Compound  Space group  Case  Theory  a-axis length [angstrom]  c-axis lattice parameter [angstrom]  ρ [g/cm3]  Mean distance to the closest neighbouring atom [angstrom]  Minimum first-shell coordination distance d_min of Ag [angstrom]  Longest Ag bond length in the first coordination shell [angstrom]
In2CuAg2Ni  P3m1  biaxial ε_∥ = -4.5%, (0001) plane  DFT (r2SCAN)  4.307  5.979  9.814  2.650  2.697  3.347